First-principles data

r2SCAN+U+rVV10 shifted to the HSE06 gap run on NaMnNpBr6 (space group P-31c, trigonal) finished: refractive index at 589 nm (across c) = 1.85, refractive index at 589 nm (along c) = 1.81
r²SCAN run on Na3YNp2S6 (space group C2/m, monoclinic) finished: nearest neighbours (Y–S) = 2.76 Å, nearest neighbours (Np–S) = 2.82 Å, nearest neighbours (Na–S) = 2.92 Å
r²SCAN run on Gd2IrO6 (space group P2_12_12_1, orthorhombic) finished: electron effective mass = 21.00 m_e
r²SCAN run on RhAs3 (space group Im-3, cubic) finished: permittivity at 633 nm (ε1) = 28, permittivity at 633 nm (ε2) = 12
r2SCAN+U run on Ba2CaCuFe2F14 (space group C2/c) finished: elastic constant (C44) = 29.3 GPa, elastic constant (C55) = 25.0 GPa, elastic constant (C66) = 31.3 GPa, elastic constant (C15) = -3.0 GPa, elastic constant (C25) = -2.7 GPa, elastic constant (C35) = 0.9 GPa
HSE06 run on KLaSi(CN2)4 (space group P21212) finished: calculated band gap = 5.23 eV
r²SCAN run on HfTi2Sn (space group P4/mmm) finished: sizes of spin moments (with spin-orbit coupling, Ti) = 0.83 μB
r²SCAN run on FeCoIr4 (space group Cmc21) finished: volume = 13.4 Å³/atom
r²SCAN run on MgRh4Ir (space group C2/m) finished: mean Bader charge (Mg) = 1.59 e, mean Bader charge (Rh) = -0.35 e, mean Bader charge (Ir) = -0.17 e
r²SCAN run on ScZr2Au3 (space group Cmmm) finished: field gradient Vzz (Sc) = 1.90 ×10²¹ V/m², field gradient's asymmetry (Sc) = 0.35, quadrupole coupling size (Sc) = 10.1 MHz, highest NQR line (Sc) = 2.14 MHz
r²SCAN run on LuZn2 (space group Imma) finished: nearest neighbours (Zn–Zn) = 2.51 Å, nearest neighbours (Lu–Zn) = 2.98 Å
r2SCAN+U run on Ba2MnPdO6 (space group R-3m, rhombohedral) finished: nearest neighbours (Mn–O) = 1.91 Å, nearest neighbours (Pd–O) = 2.00 Å, nearest neighbours (Ba–O) = 2.81 Å
r²SCAN run on LaAuGaAl2 (space group Imm2, orthorhombic) finished: wavelength (dip in reflectance) = 460 nm, reflectance (dip in reflectance) = 53 %
r2SCAN+rVV10 run on VS3 (space group P2_1/m, monoclinic) finished: states at the Fermi level per eV per atom of its element (V 3d) = 0.67, states at the Fermi level per eV per atom of its element (S 3p) = 0.11
r²SCAN run on La6In2CO (space group Fm-3m) finished: absorption of a small sphere in water (400 to 700 nm) = 22 μm²/μm³, absorption of a small sphere in water (700 to 1350 nm) = 4.1 μm²/μm³
r2SCAN+rVV10 run on La6SiAs2Te3 (space group C2/m, monoclinic) finished: shear modulus = 36.0 GPa, Young's modulus = 90.9 GPa, Poisson ratio = 0.26, density = 6.07 g/cm³, hydrostatic bulk modulus = 63.7 GPa, universal anisotropy index = 1.6